Computed values

Calculations on the (010) monoclinic Al₂Te₃ surface (Cc) (12.7 Å thick film) with LAK yield a VBM depth below vacuum of 5.2 eV.

Calculations on the (111) cubic Mg₈SiSn₃ surface (Pm3̄m) (11.5 Å thick film) with HISS yield a VBM depth below vacuum of 3.6 eV.

With SCAN, we obtain for the (111) cubic RuMg₂H₆ surface (Fm3̄m) (3.8 Å thick film) a VBM depth below vacuum of 5.6 eV.

With DFT (PBEsol), we obtain for the (010) surface of Pb2CdSSe2 (Imm2) (8.9 Å film) a VBM depth below vacuum of 4.4 eV.

With r²SCAN+D3(BJ), we obtain for a sheet of trigonal SiBiTe₃ (P3̄1m) (2L) a VBM depth below vacuum of 5.3 eV.

Calculations on the (110) tetragonal AlRbO₂ surface (I4̄2d) (7.9 Å thick film) with DFT (PBEsol) yield a VBM depth below vacuum of 4.8 eV.

Calculations on the (100) surface of HfO2 (Pmn21) (8.5 Å film) with HSE12 yield a VBM depth below vacuum of 6.4 eV.

With DFT (PBEsol), we obtain for the (100) orthorhombic Zn₃Mg₂S₄Se surface (Imm2) (7.8 Å thick film) a VBM depth below vacuum of 6.1 eV.

With DFT (r2SCAN), we obtain for the (100) orthorhombic La₂GeS₅ surface (Pbam) (7.7 Å thick film) a VBM depth below vacuum of 6.3 eV.

With DFT (r2SCAN), we obtain for the (100) orthorhombic Hg₄CdTe₅ surface (Imm2) (9.2 Å thick film) a VBM depth below vacuum of 5.2 eV.

Calculations on the (010) monoclinic ZrO₂ surface (C2/m) (16.3 Å thick film) with hybrid DFT (HSE06) yield a VBM depth below vacuum of 7.5 eV.

Calculations on the (112̄0) trigonal GaIrBaO₆ surface (P312) (10.4 Å thick film) with hybrid DFT (HSE06) yield a VBM depth below vacuum of 6.7 eV.

With HSEsol+SOC, we obtain for the (010) orthorhombic Al₂In₃As₄Sb surface (Imm2) (4.3 Å thick film) a VBM depth below vacuum of 5.2 eV.

With vdW-DF3-opt2, we obtain for the (100) surface of Hg3Zn2Te5 (C2) (5.0 Å film) a VBM depth below vacuum of 5.2 eV.

Calculations on the (100) tetragonal Al₂CaTe₄ surface (I422) (12.0 Å thick film) with sX-LDA yield a VBM depth below vacuum of 6.1 eV.

With BLYP, we obtain for the (112̄0) rhombohedral HfPbO₃ surface (R3̄) (11.0 Å thick film) a VBM depth below vacuum of 5.7 eV.

With hybrid DFT (HSE06), we obtain for the (112̄0) trigonal PdLiRbF₆ surface (P312) (7.9 Å thick film) a VBM depth below vacuum of 8.0 eV.

Calculations on the (110) chalcopyrite BeGeAs₂ surface (3.8 Å thick film) with DFT (LDA) yield a VBM depth below vacuum of 5.5 eV.

Calculations on the (010) orthorhombic PtNa₂S₂ surface (Immm) (9.9 Å thick film) with DFT (r2SCAN) yield a VBM depth below vacuum of 4.9 eV.

Calculations on the (101̄0) trigonal ZnCd₂Se₃ surface (P31m) (12.6 Å thick film) with DFT (r2SCAN) yield a VBM depth below vacuum of 6.1 eV.

With HSEsol, we obtain for a sheet of monoclinic Sb₆Se₂Te₇ (Cm) (2L) (remark: doubtful) a VBM depth below vacuum of 5.0 eV.

With HISS, we obtain for the (112̄0) rhombohedral Zn₃Cd₂STe₄ surface (R3m) (4.3 Å thick film) a VBM depth below vacuum of 6.4 eV.

Calculations on the (100) tetragonal RhCs₂F₄Cl₂ surface (I4/mmm) (3.5 Å thick film) with PBEsol+SOC yield a VBM depth below vacuum of 5.8 eV.

With DFT (LDA), we obtain for the (001) orthorhombic InBiO₃ surface (Pnma) (5.6 Å thick film) a VBM depth below vacuum of 5.5 eV.